Simulation summary

a Sr<sub>2</sub>MgH<sub>6</sub>(10-10) slab [P-3m1, no. 164] (4.7 Å slab) was studied in DFT-PBEsol, where its valence band maximum below the vacuum level equals 2.43 eV. Within DFT-PBE, the (100) surface of In3Ga2Sb5 [C2] (20.1 Å film) is found to have a valence band maximum below the vacuum level of 4.62 eV. A sheet of 3R-MoSSe [R3m, no. 160] (1-layer slab) was studied in r2SCAN+rVV10 (remark: doubtful), where its valence band maximum below the vacuum level equals 5.51 eV. Within PBE+D3(BJ), a sheet of CdI2-type MgI<sub>2</sub> [P-3m1, no. 164] (1-layer slab) is found to have a valence band maximum below the vacuum level of 6.35 eV. Within DFT (LDA), a sheet of 1T-HfSe<sub>2</sub> (layer count 3) is found to have a valence band maximum below the vacuum level of 5.67 eV. Within PBE+D3(BJ), the (10-10) surface of wurtzite GaAs [P63mc] (13.8 Å film) is found to have a valence band maximum below the vacuum level of 4.86 eV. Experimentally, GaAs (phase not stated) has an ionisation energy of 5.47 eV (photothreshold). Within HSE06@PBE, a sheet of ordered GaSe<sub>0.625</sub>S<sub>0.375</sub> [Cm, no. 8] (1-layer slab) (remark: doubtful) is found to have a valence band maximum below the vacuum level of 6.48 eV. Within HSEsol, the (11-20) surface of InAlAs2 [P3m1] (8.3 Å film) is found to have a valence band maximum below the vacuum level of 5.74 eV. Within HSE06@PBE, the (11-20) surface of Ca2NI [R-3m] (7.5 Å film) is found to have a valence band maximum below the vacuum level of 4.11 eV. an ordered Mg<sub>0.25</sub>Zn<sub>0.75</sub>O(0 1 0) slab [Cm, no. 8] (6.5 Å slab) was studied in DFT-r2SCAN, where its valence band maximum below the vacuum level equals 6.08 eV. Within DFT-PBE, a wurtzite AlP(10-10) slab (16.8 Å slab) is found to have a valence band maximum below the vacuum level of 5.67 eV. Within rev-vdW-DF2, a sheet of SnSSe [C2/m] (2 layers) is found to have a valence band maximum below the vacuum level of 6.32 eV. a ZnTiMoO<sub>6</sub>(0 1 0) slab [Cm, no. 8] (3.7 Å slab) was studied in DFT-PBE, where its valence band maximum below the vacuum level equals 7.39 eV. Within DFT-PBE, a (11-20) film of Ge<sub>3</sub>C (~7 Å thick, outermost Ge replaced by Si) is found to have a valence band maximum below the vacuum level of 4.68 eV. Within DFT (LDA), an α-cristobalite SiO<sub>2</sub>(1 0 1) slab (8.0 Å slab) is found to have a valence band maximum below the vacuum level of 8.91 eV. As measured, SiO2 (amorphous) has an ionisation energy of 9.4 eV. Within DFT-r2SCAN, a Rb<sub>2</sub>CaH<sub>4</sub>(0 0 1) slab [I4/mmm, no. 139] (21.9 Å slab) is found to have a valence band maximum below the vacuum level of 4.24 eV.